DFT results

With r²SCAN, we obtain for the scandium molybdenum germanide Sc3Mo2Ge3 [P6_3/mcm, #193] a volumetric mass density of 6.45 g/cm3, an energy relative to competing phases of 18 meV/atom, a cohesive energy Ec of 5.04 eV atom⁻¹ and a DOS at EF of 0.49 per eV per atom.